LAK on r²SCAN geometries gives a Ga atom (neighbours O at 1.83, 1.85, 1.86 and 1.87 Å; nearest metal Ga at 3.09 Å; 4.55 Å from the defect) at an O vacancy (charge +1; the missing O was bonded to 3 Ga; nearest metals Ga at 1.6 Å, Ga at 1.9 Å, Ga at 2.3 Å, Ga at 3.0 Å and Ga at 3.7 Å) in a-Ga₂O₃ (remark: not checked against measurements; a learned potential made the glass; the isotropic part lacks core polarization; this form is never the stable one in HSE06) an A_iso(⁶⁹Ga) of 45.2 MHz, a smallest-magnitude principal value of the ⁶⁹Ga hyperfine tensor of 42.3 MHz, an intermediate-magnitude principal value of the ⁶⁹Ga hyperfine tensor of 42.6 MHz and a largest-magnitude principal value of the ⁶⁹Ga hyperfine tensor of 50.6 MHz.

HSE06 on r²SCAN geometries gives a Ga atom (neighbours O at 1.84, 1.86, 1.88 and 1.88 Å; nearest metal In at 3.06 Å; 2.42 Å from the defect) at an O vacancy holding two H (charge +1; as two H on metals; the missing O was bonded to 2 In, 1 Ga and 1 Zn; nearest metals Ga at 1.7 Å, Zn at 2.0 Å, In at 2.6 Å, In at 2.9 Å and Ga at 3.1 Å) in underdense amorphous InGaZnO₄ of density 5.53 g/cm³ (remark: a learned potential made the glass; the structure isn't a minimum in HSE06; this method's Ga and In couplings were 30 to 70% too small in two measured radicals; the isotropic part lacks core polarization; this form is never the stable one in HSE06) an A_iso(⁶⁹Ga) of -53.2 MHz, a smallest-magnitude principal value of the ⁶⁹Ga hyperfine tensor of -51.3 MHz, an intermediate-magnitude principal value of the ⁶⁹Ga hyperfine tensor of -53.3 MHz and a largest-magnitude principal value of the ⁶⁹Ga hyperfine tensor of -55.1 MHz.

LAK on r²SCAN geometries predicts that a Ga atom (neighbours O at 1.77, 1.89 and 1.90 Å; nearest metal Ga at 2.51 Å; 2.41 Å from the defect) at an O vacancy holding one H (charge 0; as H on metal; the missing O was bonded to 3 Ga; nearest metals Ga at 1.7 Å, Ga at 1.8 Å, Ga at 2.4 Å, Ga at 3.4 Å and Ga at 3.7 Å) in amorphous Ga-Zn mixed oxide with a molar Ga-to-Zn ratio of 5:1 (remark: not checked against measurements; a learned potential made the glass; the isotropic part lacks core polarization; this form is never the stable one in HSE06) has an A_iso(⁶⁹Ga) of 545 MHz, a smallest-magnitude principal value of the ⁶⁹Ga hyperfine tensor of 475 MHz, an intermediate-magnitude principal value of the ⁶⁹Ga hyperfine tensor of 482 MHz and a largest-magnitude principal value of the ⁶⁹Ga hyperfine tensor of 676 MHz.